compound & space group & case & functional & remark & result \\
\hline
CoSnPb & Ima2 & - & LDA & - & formation energy 0.0 eV atom⁻¹ \\
YWO$_4$ & Cmmm & - & HSE06 & - & calculated band gap 0.0 eV \\
NaBrF$_2$ & P6$_3$/mmc & under an applied pressure of 12 GPa & PBEsol & without LO-TO splitting & highest Γ-point phonon frequency 596 cm-1 \\
VAuAl & Cmcm & - & PBEsol & - & density of states within about 0.4 eV of the Fermi energy 1.007 states/eV per atom; spin polarization near the Fermi level 22.21 %; highest phonon frequency at q = 0 for the cell used in the calculation 329.8 cm-1; largest single-site spin moment (m$_{max}$) 1.189 μ_B \\
Ir$_2$O$_3$ & R$\bar{3}$c & - & LDA & - & directional harmonic mean hole mass ⟨1/m$_h$*⟩⁻¹ 3.785 m_e \\
NbCo4Ag & F-43m & - & vdW-DF & - & density of states within about 0.2 eV of the Fermi energy 1.492 states/eV per atom; spin polarization near the Fermi level -62.92 %; largest single-site spin moment (m$_{max}$) 1.173 μ_B \\
In$_2$AlNSb$_2$ & P3m1 & - & PET-MAD-S 1.6 (machine-learned potential) & - & elastic stiffness c44 21.45 GPa; ν (Hill average) 0.335; v$_L$ (polycrystal) 3.928 km/s; shear sound speed (polycrystalline) 1.956 km/s; θ$_D$ from elastic constants 221.1 K \\
Au$_3$VSe$_4$ & P$\bar{4}$3m & biaxially strained by +0.75% in the (110) plane & HSE06 & - & calculated minimum vertical band gap 1.538 eV; strain energy 0.523 meV per atom; direction-averaged in-plane stress σ$_{ip}$ (positive for tension) 0.418 GPa \\